First-principles data

As7P5Te12 (Cm) / r2SCAN+D3(BJ) / formation energy per atom 0.1 eV per atom
Li2O (P42/mnm, no. 136), (001) face, 9.2 Å thick film / mTASK / VBM depth below vacuum 4.6 eV
Mg2TiO4 (P4122), As substituting for Mg (6-fold site), 1 in 8 / GGA-PBEsol / substitution energy 5.7 eV
GaNbO4 (P2/c, no. 13), (001) face, 4.9 Å thick film / GGA-PBEsol / surface energy γ 1.1 J m⁻²
La2Cu3Si (P63/mmc, no. 194), (10-10) face, 14.3 Å thick film / HSE / electronic DOS in a window of about ±0.2 eV centered on the Fermi energy 0.476 states/eV per atom
Ga2Ge2O7 (P21/c) / r2SCAN+D3(BJ)-ATM / theoretical energy band gap 3.4 eV
CdZn6S7 (C2, no. 5), neutral vacancy on the Zn sublattice (VZn) (site 3 of 3), cell size N_atoms = 28 / DFT-LDA (remark: doubtful) / cell spin magnetic moment 0.307 μ_B / largest single-site spin moment (m_max) 0.102 μ_B
Ba4Cu3AuAs4 (Imm2) / GGA-PBEsol / electronic DOS in a window of about ±0.4 eV centered on the Fermi energy 0.207 states/eV per atom / ΔH_mix relative to BaCuAs (P63/mmc) and BaAuAs (P63/mmc) 4.739 meV/atom
Cs4CdNi3F12 (R-3m, no. 166), Al dopant on a Ni site (AlNi) (site 1 of 2), 1/6 substitution / HLE16 / cell spin magnetic moment 8.99 μ_B / largest single-site spin moment (m_max) 1.593 μ_B
V6Fe7 (R-3m, no. 166), (10-11) face, 7.8 Å thick film / r2SCAN+rVV10 (remark: doubtful: it includes the strain energy of another functional's geometry) / surface energy γ 2.8 J m⁻²
Co3Pd2CuSe8 (R3m), Bi substituting for Pd (4-fold site), 1 in 4 / r2SCAN+SOC (remark: doubtful: it includes the strain energy of another functional's geometry) / substitution energy 1.6 eV
Hf2ZrC2 (R-3m, no. 166), N dopant on a C site (NC), 1/14 substitution / r²SCAN / lattice parameter a 3.303 Å / lattice constant c 23.98 Å / average bond length at the dopant site (6 nearest neighbors) 2.304 Å / ΔV/V (per-atom volumes) -0.575 %
SrPd2Bi2 (P-1, no. 2) / HSE / electronic DOS in a window of about ±0.4 eV centered on the Fermi energy 0.381 states/eV per atom
RbSnCl3 (P21/m, no. 11), (100) face, 22.0 Å thick film / GGA-PBEsol / VBM depth below vacuum 5.8 eV
4Ha-TaSe2, Sn dopant on a Se site (SnSe) (site 1 of 4), 1/32 substitution / rev-vdW-DF2 (remark: doubtful: the cells may differ in a second way, such as a distortion that only some of them made, so their differences needn't come from the stated change) / electronic DOS in a window of about ±0.4 eV centered on the Fermi energy 0.519 states/eV per atom
Ti2ZnN (P63/mmc), Si substituting for Zn, 25% Si / HSEsol / electronic DOS in a window of about ±0.4 eV centered on the Fermi energy 0.349 states/eV per atom
Co8Li3ZnGe4 (I4/mmm) / HSE (remark: doubtful: it includes the strain energy of another functional's geometry) / formation energy per atom 0.2 eV per atom
LiBaP (P-6m2, no. 187), (11-20) face, 4.4 Å thick film / r²SCAN / vacuum work function 1.5 eV
ZrTiAs2TeSe (Imm2) / DFT-LDA / electronic DOS in a window of about ±0.4 eV centered on the Fermi energy 0.227 states/eV per atom
Sr3Ca2Al5Sn (P-6m2, no. 187), neutral vacancy on the Ca sublattice (VCa), cell size N_atoms = 33 / v2-sregTM / electronic DOS in a window of about ±0.4 eV centered on the Fermi energy 0.479 states/eV per atom
MnPd2O6 (P-31m, no. 162) / rVV10 / m_h* (harmonic average over directions) 3.141 m0 / Voigt–Reuss–Hill shear modulus 45.47 GPa / VRH Young's modulus 113.7 GPa / C11 308.1 GPa / C12 78.40 GPa / C13 27.56 GPa
Y4Ni2SiGe3 (Cm, no. 8) / GGA-PBEsol / volume per atom 19 Å³/atom
ScInTe3 (Cmc21), sheet, 1 layer / DFT-LDA (remark: doubtful: it includes the strain energy of another functional's geometry) / formation energy per atom -0.7 eV per atom
Sr3In2As4 (C2/m, no. 12) / GGA-PBEsol / volume per atom 29 Å³/atom